DFT results

crystal & case & theory & remark & result \\
\hline
gas-phase ligand exchange Ru(C2H5)Cp(CO)2 + AlH3 → RuH(C2H5)(CO)2 + AlH2Cp & - & transition-state theory with Eckart tunneling on PW6B95-D3(BJ)//ωB97X-D3(BJ) & not checked against measurements & base-10 logarithm of the limiting high-pressure rate constant k_∞ in cm³ molecule⁻¹ s⁻¹ at 100 °C -20.1; base-10 logarithm of the limiting high-pressure rate constant k_∞ in cm³ molecule⁻¹ s⁻¹ at 200 °C -18.5; base-10 logarithm of the limiting high-pressure rate constant k_∞ in cm³ molecule⁻¹ s⁻¹ at 300 °C -17.6; base-10 logarithm of the limiting high-pressure rate constant k_∞ in cm³ molecule⁻¹ s⁻¹ at 400 °C -17.0 \\
silyl-transfer reaction Al(CH3)3 + Si2H6 → Al(SiH3)(CH3)2 + SiH3CH3 in the gas phase & - & transition-state theory with Eckart tunneling on PBE0-D3(BJ)//ωB97X-D3(BJ) & not checked against measurements & base-10 logarithm of the limiting high-pressure rate constant k_∞ in cm³ molecule⁻¹ s⁻¹ at 100 °C -30.7; base-10 logarithm of the limiting high-pressure rate constant k_∞ in cm³ molecule⁻¹ s⁻¹ at 200 °C -27.3; base-10 logarithm of the limiting high-pressure rate constant k_∞ in cm³ molecule⁻¹ s⁻¹ at 300 °C -25.1; base-10 logarithm of the limiting high-pressure rate constant k_∞ in cm³ molecule⁻¹ s⁻¹ at 400 °C -23.5 \\
the gas-phase silylation AlH(CH3)2 + SiH4 → Al(SiH3)(CH3)2 + H2 & - & transition-state theory with Eckart tunneling on PBE0-D3(BJ)//ωB97X-D3(BJ) & not checked against measurements & base-10 logarithm of the limiting high-pressure rate constant k_∞ in cm³ molecule⁻¹ s⁻¹ at 100 °C -24.0; base-10 logarithm of the limiting high-pressure rate constant k_∞ in cm³ molecule⁻¹ s⁻¹ at 200 °C -21.7; base-10 logarithm of the limiting high-pressure rate constant k_∞ in cm³ molecule⁻¹ s⁻¹ at 300 °C -20.2; base-10 logarithm of the limiting high-pressure rate constant k_∞ in cm³ molecule⁻¹ s⁻¹ at 400 °C -19.0 \\
gas-phase reaction HfCp2Cl2 + HOSiH2OSiH2OH → Hf(OSiH2OSiH2OH)CpCl2 + CpH & second reactant: a molecular model of a pair of neighbouring silanols; surface modeled: silica & transition-state theory with Eckart tunneling on ωB97M-V//ωB97X-D3(BJ) & not checked against measurements; a proton relay through the neighboring OH wasn't searched, and can be far lower & base-10 logarithm of the limiting high-pressure rate constant k_∞ in cm³ molecule⁻¹ s⁻¹ at 100 °C -22.6; base-10 logarithm of the limiting high-pressure rate constant k_∞ in cm³ molecule⁻¹ s⁻¹ at 200 °C -21.5; base-10 logarithm of the limiting high-pressure rate constant k_∞ in cm³ molecule⁻¹ s⁻¹ at 300 °C -20.7; base-10 logarithm of the limiting high-pressure rate constant k_∞ in cm³ molecule⁻¹ s⁻¹ at 400 °C -20.1 \\
gas-phase reaction H2O + cyclo[OSiH2OSiH2] → HOSiH2OSiH2OH & second reactant: a molecular model of a siloxane ring of two Si; surface modeled: silica & transition-state theory with Eckart tunneling on ωB97M-V//ωB97X-D3(BJ) & not checked against measurements & base-10 logarithm of the limiting high-pressure rate constant k_∞ in cm³ molecule⁻¹ s⁻¹ at 100 °C -19.5; base-10 logarithm of the limiting high-pressure rate constant k_∞ in cm³ molecule⁻¹ s⁻¹ at 200 °C -18.1; base-10 logarithm of the limiting high-pressure rate constant k_∞ in cm³ molecule⁻¹ s⁻¹ at 300 °C -17.2; base-10 logarithm of the limiting high-pressure rate constant k_∞ in cm³ molecule⁻¹ s⁻¹ at 400 °C -16.5 \\
the gas-phase abstraction Ru(EtCp)2 + CH3 → Ru(cyclo[C(CHCH3)CHCHCHCH])(EtCp) + CH4 & - & transition-state theory with Eckart tunneling on r2SCAN-D4//ωB97X-D3(BJ) & not checked against measurements & base-10 logarithm of the limiting high-pressure rate constant k_∞ in cm³ molecule⁻¹ s⁻¹ at 100 °C -16.3; base-10 logarithm of the limiting high-pressure rate constant k_∞ in cm³ molecule⁻¹ s⁻¹ at 200 °C -15.7; base-10 logarithm of the limiting high-pressure rate constant k_∞ in cm³ molecule⁻¹ s⁻¹ at 300 °C -15.2; base-10 logarithm of the limiting high-pressure rate constant k_∞ in cm³ molecule⁻¹ s⁻¹ at 400 °C -14.8 \\
gas-phase reaction H2O + SiH(NH2)3 → H2 + Si(OH)(NH2)3 & second reactant: a molecular model of a hydride on nitride; surface modeled: silicon nitride & transition-state theory with Eckart tunneling on PBE0-D3(BJ)//ωB97X-D3(BJ) & not checked against measurements & base-10 logarithm of the limiting high-pressure rate constant k_∞ in cm³ molecule⁻¹ s⁻¹ at 100 °C -29.9; base-10 logarithm of the limiting high-pressure rate constant k_∞ in cm³ molecule⁻¹ s⁻¹ at 200 °C -26.6; base-10 logarithm of the limiting high-pressure rate constant k_∞ in cm³ molecule⁻¹ s⁻¹ at 300 °C -24.3; base-10 logarithm of the limiting high-pressure rate constant k_∞ in cm³ molecule⁻¹ s⁻¹ at 400 °C -22.8 \\
silyl-transfer reaction ZrCl4 + SiH4 → Zr(SiH3)Cl3 + HCl in the gas phase & - & transition-state theory with Eckart tunneling on ωB97M-V//ωB97X-D3(BJ) & not checked against measurements & base-10 logarithm of the limiting high-pressure rate constant k_∞ in cm³ molecule⁻¹ s⁻¹ at 100 °C -40.6; base-10 logarithm of the limiting high-pressure rate constant k_∞ in cm³ molecule⁻¹ s⁻¹ at 200 °C -34.5; base-10 logarithm of the limiting high-pressure rate constant k_∞ in cm³ molecule⁻¹ s⁻¹ at 300 °C -30.5; base-10 logarithm of the limiting high-pressure rate constant k_∞ in cm³ molecule⁻¹ s⁻¹ at 400 °C -27.7 \\
gas-phase ligand exchange Ir(acac)(cod) + SiH2Cl2 → Ir(cod)Cl + SiH2ClOC(CH3)(CHC(CH3)(O)) & acac: acetylacetonate, cod: 1,5-cyclooctadiene & transition-state theory with Eckart tunneling on PBE0-D3(BJ)//ωB97X-D3(BJ) & not checked against measurements & base-10 logarithm of the limiting high-pressure rate constant k_∞ in cm³ molecule⁻¹ s⁻¹ at 100 °C -24.7; base-10 logarithm of the limiting high-pressure rate constant k_∞ in cm³ molecule⁻¹ s⁻¹ at 200 °C -22.8; base-10 logarithm of the limiting high-pressure rate constant k_∞ in cm³ molecule⁻¹ s⁻¹ at 300 °C -21.6; base-10 logarithm of the limiting high-pressure rate constant k_∞ in cm³ molecule⁻¹ s⁻¹ at 400 °C -20.7 \\
gas-phase reaction MoOF4 + B(OH)(OSiH3)2 → Mo(OB(OSiH3)2)(OH)F4 & second reactant: a molecular model of boron's hydroxyl; surface modeled: silica & transition-state theory with Eckart tunneling on PW6B95-D3(BJ)//ωB97X-D3(BJ) (ωB97X-V for some structures) & not checked against measurements & base-10 logarithm of the limiting high-pressure rate constant k_∞ in cm³ molecule⁻¹ s⁻¹ at 100 °C -30.2; base-10 logarithm of the limiting high-pressure rate constant k_∞ in cm³ molecule⁻¹ s⁻¹ at 200 °C -27.2; base-10 logarithm of the limiting high-pressure rate constant k_∞ in cm³ molecule⁻¹ s⁻¹ at 300 °C -25.1; base-10 logarithm of the limiting high-pressure rate constant k_∞ in cm³ molecule⁻¹ s⁻¹ at 400 °C -23.7 \\
the gas-phase silylation WOCl4 + SiHCl3 → WO(SiCl3)Cl3 + HCl & - & transition-state theory with Eckart tunneling on PW6B95-D3(BJ)//ωB97X-D3(BJ) & not checked against measurements & base-10 logarithm of the limiting high-pressure rate constant k_∞ in cm³ molecule⁻¹ s⁻¹ at 100 °C -35.5; base-10 logarithm of the limiting high-pressure rate constant k_∞ in cm³ molecule⁻¹ s⁻¹ at 200 °C -31.2; base-10 logarithm of the limiting high-pressure rate constant k_∞ in cm³ molecule⁻¹ s⁻¹ at 300 °C -28.3; base-10 logarithm of the limiting high-pressure rate constant k_∞ in cm³ molecule⁻¹ s⁻¹ at 400 °C -26.3 \\
the gas-phase ligand exchange Pt(MeCp)(CH3)3 + Si2H6 → PtH(MeCp)(CH3)2 + CH3SiH2SiH3 & - & transition-state theory with Eckart tunneling on PBE0-D3(BJ)//ωB97X-D3(BJ) & not checked against measurements; part of the path wasn't followed, so the barrier may be higher & base-10 logarithm of the limiting high-pressure rate constant k_∞ in cm³ molecule⁻¹ s⁻¹ at 100 °C -32.3; base-10 logarithm of the limiting high-pressure rate constant k_∞ in cm³ molecule⁻¹ s⁻¹ at 200 °C -28.7; base-10 logarithm of the limiting high-pressure rate constant k_∞ in cm³ molecule⁻¹ s⁻¹ at 300 °C -26.3; base-10 logarithm of the limiting high-pressure rate constant k_∞ in cm³ molecule⁻¹ s⁻¹ at 400 °C -24.6 \\
the gas-phase reaction HfCp2Cl2 + Si(OH)(NH2)3 → Hf(OSi(NH2)3)Cp2Cl + HCl & second reactant: a molecular model of a silanol on nitride; surface modeled: silicon nitride & transition-state theory with Eckart tunneling on ωB97M-V//ωB97X-D3(BJ) & not checked against measurements; overstated, as the saddle lies below the reactants & base-10 logarithm of the limiting high-pressure rate constant k_∞ in cm³ molecule⁻¹ s⁻¹ at 100 °C -15.6; base-10 logarithm of the limiting high-pressure rate constant k_∞ in cm³ molecule⁻¹ s⁻¹ at 200 °C -15.8; base-10 logarithm of the limiting high-pressure rate constant k_∞ in cm³ molecule⁻¹ s⁻¹ at 300 °C -16.0; base-10 logarithm of the limiting high-pressure rate constant k_∞ in cm³ molecule⁻¹ s⁻¹ at 400 °C -16.0 \\
vapor-phase reaction of the amidinate Rh(Me-amd)(CO) with H2O yielding RhH(Me-amd)(OH)(CO) & Me-amd: N,N'-dimethylacetamidinate & transition-state theory with Eckart tunneling on ωB97M-V//ωB97X-D3(BJ) & this method missed its lab check on rates; may be far slower at low pressure & base-10 logarithm of the limiting high-pressure rate constant k_∞ in cm³ molecule⁻¹ s⁻¹ at 100 °C -17.3; base-10 logarithm of the limiting high-pressure rate constant k_∞ in cm³ molecule⁻¹ s⁻¹ at 200 °C -16.6; base-10 logarithm of the limiting high-pressure rate constant k_∞ in cm³ molecule⁻¹ s⁻¹ at 300 °C -16.1; base-10 logarithm of the limiting high-pressure rate constant k_∞ in cm³ molecule⁻¹ s⁻¹ at 400 °C -15.7 \\
gas-phase protolysis MoOCl4 + (CH3)3CNH2 → MoO((CH3)3CNH)Cl3 + HCl & - & transition-state theory with Eckart tunneling on PW6B95-D3(BJ)//ωB97X-D3(BJ) & the same calculation in ωB97M-V missed its lab check on rates & base-10 logarithm of the limiting high-pressure rate constant k_∞ in cm³ molecule⁻¹ s⁻¹ at 100 °C -19.2; base-10 logarithm of the limiting high-pressure rate constant k_∞ in cm³ molecule⁻¹ s⁻¹ at 200 °C -18.4; base-10 logarithm of the limiting high-pressure rate constant k_∞ in cm³ molecule⁻¹ s⁻¹ at 300 °C -17.9; base-10 logarithm of the limiting high-pressure rate constant k_∞ in cm³ molecule⁻¹ s⁻¹ at 400 °C -17.4 \\
gas-phase abstraction Ru(CH2CHCHCH2)(PhEt) + CH3 → Ru(cyclo[C(CHCH3)CHCHCHCHCH])(CH2CHCHCH2) + CH4 & PhEt: ethylbenzene & transition-state theory with Eckart tunneling on r2SCAN-D4//ωB97X-D3(BJ) & not checked against measurements & base-10 logarithm of the limiting high-pressure rate constant k_∞ in cm³ molecule⁻¹ s⁻¹ at 100 °C -16.1; base-10 logarithm of the limiting high-pressure rate constant k_∞ in cm³ molecule⁻¹ s⁻¹ at 200 °C -15.6; base-10 logarithm of the limiting high-pressure rate constant k_∞ in cm³ molecule⁻¹ s⁻¹ at 300 °C -15.1; base-10 logarithm of the limiting high-pressure rate constant k_∞ in cm³ molecule⁻¹ s⁻¹ at 400 °C -14.8 \\
gas-phase ligand-exchange reaction GeCl4 + BH3 → GeHCl3 + BH2Cl & - & transition-state theory with Eckart tunneling on ωB97M-V//ωB97X-D3(BJ) & not checked against measurements & base-10 logarithm of the limiting high-pressure rate constant k_∞ in cm³ molecule⁻¹ s⁻¹ at 100 °C -19.8; base-10 logarithm of the limiting high-pressure rate constant k_∞ in cm³ molecule⁻¹ s⁻¹ at 200 °C -18.3; base-10 logarithm of the limiting high-pressure rate constant k_∞ in cm³ molecule⁻¹ s⁻¹ at 300 °C -17.3; base-10 logarithm of the limiting high-pressure rate constant k_∞ in cm³ molecule⁻¹ s⁻¹ at 400 °C -16.6 \\
the gas-phase addition WO2Cl2 + H2 → WH(O)(OH)Cl2 & - & transition-state theory with Eckart tunneling on CCSD(T)//ωB97X-D3(BJ) & not checked against measurements; may be far slower at low pressure; its basis overbinds saddles with such heavy atoms, so the barrier is probably too low & base-10 logarithm of the limiting high-pressure rate constant k_∞ in cm³ molecule⁻¹ s⁻¹ at 100 °C -33.1; base-10 logarithm of the limiting high-pressure rate constant k_∞ in cm³ molecule⁻¹ s⁻¹ at 200 °C -28.9; base-10 logarithm of the limiting high-pressure rate constant k_∞ in cm³ molecule⁻¹ s⁻¹ at 300 °C -25.9; base-10 logarithm of the limiting high-pressure rate constant k_∞ in cm³ molecule⁻¹ s⁻¹ at 400 °C -23.9 \\
gas-phase protolysis Rh(acac)(cod) + HCl → Rh(cod)Cl + Hacac & Hacac: acetylacetone (enol), acac: acetylacetonate, cod: 1,5-cyclooctadiene & transition-state theory with Eckart tunneling on PBE0-D3(BJ)//ωB97X-D3(BJ) & the same calculation in ωB97M-V missed its lab check on rates & base-10 logarithm of the limiting high-pressure rate constant k_∞ in cm³ molecule⁻¹ s⁻¹ at 100 °C -15.9; base-10 logarithm of the limiting high-pressure rate constant k_∞ in cm³ molecule⁻¹ s⁻¹ at 200 °C -15.4; base-10 logarithm of the limiting high-pressure rate constant k_∞ in cm³ molecule⁻¹ s⁻¹ at 300 °C -15.0; base-10 logarithm of the limiting high-pressure rate constant k_∞ in cm³ molecule⁻¹ s⁻¹ at 400 °C -14.7 \\
gas-phase abstraction from Nb(CH3)3Cl2 by atomic hydrogen to form Nb(CH3)3Cl and HCl & - & transition-state theory with Eckart tunneling on r2SCAN-D4//ωB97X-D3(BJ) & not checked against measurements & base-10 logarithm of the limiting high-pressure rate constant k_∞ in cm³ molecule⁻¹ s⁻¹ at 100 °C -10.4; base-10 logarithm of the limiting high-pressure rate constant k_∞ in cm³ molecule⁻¹ s⁻¹ at 200 °C -10.3; base-10 logarithm of the limiting high-pressure rate constant k_∞ in cm³ molecule⁻¹ s⁻¹ at 300 °C -10.2; base-10 logarithm of the limiting high-pressure rate constant k_∞ in cm³ molecule⁻¹ s⁻¹ at 400 °C -10.1 \\
the gas-phase protolysis Ru(C2H5)Cp(CO)2 + HCl → Ru(C2H5)Cl(CO)2 + CpH & - & transition-state theory with Eckart tunneling on PBE0-D3(BJ)//ωB97X-D3(BJ) (ωB97X-V for some structures) & the same calculation in ωB97M-V missed its lab check on rates; part of the path wasn't followed, so the barrier may be higher; a lower saddle may exist & base-10 logarithm of the limiting high-pressure rate constant k_∞ in cm³ molecule⁻¹ s⁻¹ at 100 °C -29.0; base-10 logarithm of the limiting high-pressure rate constant k_∞ in cm³ molecule⁻¹ s⁻¹ at 200 °C -25.6; base-10 logarithm of the limiting high-pressure rate constant k_∞ in cm³ molecule⁻¹ s⁻¹ at 300 °C -23.4; base-10 logarithm of the limiting high-pressure rate constant k_∞ in cm³ molecule⁻¹ s⁻¹ at 400 °C -21.8 \\
gas-phase reaction HfCpCl3 + SiF(OH)(OSiH3)2 → Hf(OSiF(OSiH3)2)CpCl2 + HCl & second reactant: a molecular model of a silanol beside a fluoride; surface modeled: silica & transition-state theory with Eckart tunneling on PW6B95-D3(BJ)//ωB97X-D3(BJ) & not checked against measurements; overstated, as the saddle lies below the reactants & base-10 logarithm of the limiting high-pressure rate constant k_∞ in cm³ molecule⁻¹ s⁻¹ at 100 °C -16.9; base-10 logarithm of the limiting high-pressure rate constant k_∞ in cm³ molecule⁻¹ s⁻¹ at 200 °C -17.1; base-10 logarithm of the limiting high-pressure rate constant k_∞ in cm³ molecule⁻¹ s⁻¹ at 300 °C -17.2; base-10 logarithm of the limiting high-pressure rate constant k_∞ in cm³ molecule⁻¹ s⁻¹ at 400 °C -17.3 \\
RhCl(CO) + H2 → RhH2Cl(CO) (gas phase, oxidative addition) & - & transition-state theory with Eckart tunneling on PBE0-D3(BJ)//ωB97X-D3(BJ) & the same calculation in ωB97M-V missed its lab check on rates; spin-contaminated; needs a change of spin, so may be far slower; may be far slower at low pressure & log10 of the HPL rate coefficient (cm³ molecule⁻¹ s⁻¹) on the singlet PES at 100 °C -11.7; log10 of the HPL rate coefficient (cm³ molecule⁻¹ s⁻¹) on the singlet PES at 200 °C -11.0; log10 of the HPL rate coefficient (cm³ molecule⁻¹ s⁻¹) on the singlet PES at 300 °C -10.6; log10 of the HPL rate coefficient (cm³ molecule⁻¹ s⁻¹) on the singlet PES at 400 °C -10.2 \\
bimolecular gas-phase addition step HCl + MoO2Br2 → MoO(OH)Br2Cl & - & transition-state theory with Eckart tunneling on ωB97M-V//ωB97X-D3(BJ) & not checked against measurements; part of the path wasn't followed, so the barrier may be higher; may be far slower at low pressure & base-10 logarithm of the limiting high-pressure rate constant k_∞ in cm³ molecule⁻¹ s⁻¹ at 100 °C -22.8; base-10 logarithm of the limiting high-pressure rate constant k_∞ in cm³ molecule⁻¹ s⁻¹ at 200 °C -20.9; base-10 logarithm of the limiting high-pressure rate constant k_∞ in cm³ molecule⁻¹ s⁻¹ at 300 °C -19.6; base-10 logarithm of the limiting high-pressure rate constant k_∞ in cm³ molecule⁻¹ s⁻¹ at 400 °C -18.6 \\